PBEsol ΔSCF on r2SCAN+rVV10 geometries predicts that a surface Al atom (bonded to 3 O, and to F of the adsorbate; 0.7 Å above the adsorbate-free surface's top heavy atom) beside reacted NF3 (split into NO (with O from the slab, with no bond to the surface) and 3 × F (on Al)) on bare (0001) surface of α-Al2O3 (adsorbed at an areal density of 0.73/nm²) (remark: its lab check passed, but had no case like this; its calibration, in a metal, may not carry over; other products may be lower) has an Al 2p3/2 core-electron binding energy (CEBE) from the adsorbate-free substrate's vacuum level on a scale anchored to one measured line of 78.79 eV.